First-principles data

crystal	symmetry	theory	result
lithium nickelate	C2/m, monoclinic	r²SCAN+U	hole mass (at 19° from a) 0.81 m_e; hole mass (along b) 1.9 m_e; hole mass (at 19° from the normal to the ab plane) 2.6 m_e
ScVO2Cl2	Pmm2	r²SCAN+U+rVV10	hole mass (along a) 2.5 m_e; hole mass (along b) 7.9 m_e